Simulation summary

Formula & Space group & Functional & Density of states at the Fermi energy [per eV per atom] \\
\hline
kagome KV3Sb5 & - & r²SCAN+rVV10 & 0.32 \\
YRuCuGe2 & I-4m2 & DFT (r2SCAN) & 0.50 \\
Ti4CuAuN2 & P-6m2 & DFT (r2SCAN) & 0.35 \\
rhombohedral BaRhPt2Ga4 & R-3m & DFT (r2SCAN) & 0.55 \\
tetragonal CaCuAgGe2 & I-4m2 & DFT (r2SCAN) & 0.29 \\
monoclinic PdAu6Zn2 & C2/m & DFT (r2SCAN) & 0.30 \\
cubic TiWFe4 & F-43m & DFT (r2SCAN) & 1.12 \\
tetragonal La2Cu6P5 & I4/mmm & DFT (r2SCAN) & 0.36 \\
cubic MoN & Pm-3m & DFT (r2SCAN) & 0.38 \\
monoclinic Sr5RhAg & P21/m & DFT (r2SCAN) & 0.53 \\
Co2ZrGa Heusler alloy & - & DFT (r2SCAN) & 0.25 \\
tetragonal CaAg2As2 & I4/mmm & DFT (r2SCAN) & 0.39 \\
cubic MnAl10 & Fd-3m & DFT (r2SCAN) & 0.32 \\
monoclinic CoSi & P21/c & DFT (r2SCAN) & 0.097 \\
tetragonal U2Ni3CuSi4 & P-4m2 & DFT (r2SCAN) & 0.59 \\
hexagonal LaCu6Ga4 & P-6m2 & DFT (r2SCAN) & 0.35 \\